Task: estimate the r2SCAN+rVV10 result for CsAgMoS4 (space group I-4).
Answer: heat of formation -0.79 eV atom⁻¹

Q: What does r2SCAN meta-GGA give for Y2HfO5 (space group C2/m)?
A: The heat of formation is -3.83 eV atom⁻¹.

Q: What does r2SCAN meta-GGA give for Zr3Mo5N3 (space group P4/mmm)?
A: The heat of formation is -1.05 eV atom⁻¹.

Q: What does r2SCAN+U give for FeOsO4 (space group P-421m)?
A: The heat of formation is -1.43 eV atom⁻¹.

Task: estimate the r2SCAN meta-GGA result for Sc2Co2In (space group P4/mbm).
Answer: heat of formation -0.29 eV atom⁻¹

Task: estimate the r2SCAN+rVV10 result for AgHgSe2 (space group R-3m).
Answer: heat of formation -0.09 eV atom⁻¹

Q: What does r2SCAN+rVV10 give for YAl3Te6 (space group P21/c) (no spin)?
A: The heat of formation is -0.81 eV atom⁻¹.

Q: What does r2SCAN+rVV10 give for BaCdSe2 (space group Pnma)?
A: The heat of formation is -1.56 eV atom⁻¹.

Q: What does r2SCAN meta-GGA give for In2GeSe2 (space group R3m)?
A: The heat of formation is -0.54 eV atom⁻¹.

Task: estimate the DFT (PBEsol) result for CuV2S4 (space group F-43m).
Answer: heat of formation -0.84 eV atom⁻¹

Q: What does r2SCAN meta-GGA give for Fe2WO6 (space group P-31m)?
A: The heat of formation is -1.89 eV atom⁻¹.

Q: What does r2SCAN+U give for In2MoO5 (space group P1)?
A: The heat of formation is -1.91 eV atom⁻¹.